Simulation summary

HISS gives an O vacancy near the interface of m-HfO<sub>2</sub>(001) on a-SiO<sub>2</sub> (interface 2, 2.6 Å deep in monoclinic HfO<sub>2</sub>, 4 bonds to Hf) (remark: one site in one model; shallow levels aren't counted) a most stable charge state for E<sub>F</sub> at the valence band maximum of monoclinic HfO<sub>2</sub> of 2 e and a stable charge state for a Fermi level at the conduction band bottom of monoclinic HfO<sub>2</sub> of 0.00 e.
CCSD(T)//ωB97X-D3(BJ) gives gaseous ZnO (name: zinc monoxide) (remark: not checked against measurements) an anion VDE of 2.37 eV.
ωB97M-V//ωB97X-D3(BJ) gives the gas-phase reaction Hf(N(CH3)2)3Cp + cyclo[CH2SiH2CH2SiH2] → Hf(CH2SiH2CH2SiH2N(CH3)2)(N(CH3)2)2Cp (second reactant: a molecular model of a carbosilane ring of two Si; surface modeled: a low-k organosilicate) (remark: another of the model's groups binds in the highest saddle, which may lie too low) a κ<sub>Eckart</sub> (highest TS, 100 °C) of 1, a κ<sub>Eckart</sub> (highest TS, 200 °C) of 1, a κ<sub>Eckart</sub> (highest TS, 300 °C) of 1 and a κ<sub>Eckart</sub> (highest TS, 400 °C) of 1.
HSE06-D3(BJ)//r2SCAN+rVV10 gives the reaction N-H* + Mo(NtBu)2(NMe2)2 → N-Mo(NtBu)2(NMe2)* + HNMe2 (Mo(NtBu)2(NMe2)2 = bis(tert-butylimido)bis(dimethylamido)molybdenum) at a full inhibitor layer of acetylacetone (enol) (bound by Hacac + NH2* → C5H7O2* + NH3; 3.4 per nm²), less one molecule per cell, on a-Si<sub>3</sub>N<sub>4</sub> with an areal density of 4.3 per nm² for NH<sub>2</sub> and 4.3 per nm² for NH (supercell area of 1.16 nm²) (remark: not checked against measurements; crowded by its periodic images; from a constrained structure, not a true saddle; its edge-sharing tetrahedra may be unusually reactive; one patch of a glass that a learned potential made; the slab has a lower form) a reaction barrier from the adsorbed state of 3.49 eV.
rev-vdW-DF2//r2SCAN+rVV10 predicts that the removal of one surface atom as AlH3(g) on aluminum (110) surface, bare before adsorption, with 13.3 × 10¹⁴ H atoms/cm² adsorbed (cell area 0.90 nm²) (remark: not checked against measurements; a rebuilt layer, which a real surface needn't reach; an upper bound) has a minimum removal energy over the sites sampled, any ligands coming from the surface of 1.61 eV.
HSE06 predicts that one F atom replacing one O atom in amorphous In-Ga-Zn oxide (In:Ga:Zn atomic ratio 1:3:6) (E<sub>F</sub> at CBM, vs. ½F<sub>2</sub> and ½O<sub>2</sub>, original O-site coordination: 1 Ga (1.79 Å) + 2 Zn (1.90, 2.00 Å)) (remark: a learned potential made the glass; not checked against measurements; one site in one model) has an energy of formation for charge state -1 of 0.54 eV.
rev-vdW-DF2 predicts that the band of the O-H stretch of weakly hydrogen-bonded OH bonded to Si (2 modes per cell) at the reacting site before the step O-H* + SiPh(OMe)3 → O-SiPh(OMe)2* + MeOH on α-cristobalite SiO<sub>2</sub>(101) with a single-silanol density of 4.9 nm⁻² (simulation cell of 1.6 nm²) (remark: not checked against measurements) has an absolute IR intensity A per cell (E-field perpendicular to the surface) of 34 km/mol.
ωB97X-D3(BJ) gives gaseous TaH4⁻ (triplet, anion of: tantalum tetrahydride) a Hirshfeld partial charge on tantalum of -0.02 e, a Hirshfeld (stockholder) charge of each H atom of -0.25 e, an unpaired spin population on tantalum from Hirshfeld analysis of 1.85 and a Hirshfeld spin population per H atom of 0.04.
harmonic transition-state theory on rev-vdW-DF2 predicts that RuOF(ads) → RuF(ads) + O(ads) on Ru(0001) at a N precoverage of 5.9 nm⁻² (A = 1.02 nm²) (remark: this method missed its lab check on clean surfaces' barriers) has a log₁₀ of the forward rate constant k<sub>f</sub> (s⁻¹) at 200 °C of 10.8, a log₁₀ of the forward rate constant k<sub>f</sub> (s⁻¹) at 300 °C of 11.1, a log₁₀ of the forward rate constant k<sub>f</sub> (s⁻¹) at 400 °C of 11.3 and a common logarithm of the rate constant of the back reaction in s⁻¹ per site, at 300 °C and unit coverages of 7.1.
RPBE at r2SCAN's lattice predicts that a defect pair of a substitutional Si impurity and H at an interstitial site (Si<sub>C</sub>–H<sub>i</sub>) in C (Fd-3m, #227) (charge +1, C1 symmetry, local vibrational mode: the highest of 2, an asymmetric C-H-C stretch) (remark: rough, as the stretch pulls hard on its neighbours) has a harmonic wavenumber for a supercell of 96 lattice sites with single-k-point sampling of 2988 1/cm.
DD-RSH-CAM predicts that a Ta dopant on a Sc site (TaSc) in ScAl<sub>7</sub>N<sub>8</sub> (scandium aluminum nitride) (Cm, #8) (ordered alloy) has a zero-phonon line (ZPL) for hole capture at q = +1 of 4.15 eV, a lattice relaxation energy for hole capture by the +1 charge state of 0.89 eV, a mean energy of the phonons coupled to hole capture by a centre of charge +1 of 88 meV, a S (Huang–Rhys, lower bound) for h⁺ capture at q = +1 of 10.1, a classical hole capture barrier (q = +1) of 3.01 eV and a photoluminescence peak energy for radiative recombination of a valence-band hole with the defect in charge state +1 of 3.27 eV.
rev-vdW-DF2 predicts that Cp adsorbed on Al/Ni-terminated NiAl(110) precovered with 2.4 Ni(Cp) per nm² (A = 1.64 nm²) has a sum of net atomic Bader charges over the adsorbate of -0.94 e, a work function shift upon adsorption of -0.12 eV and a highest unscaled harmonic adsorbate frequency ω<sub>max</sub> of 3132 1/cm.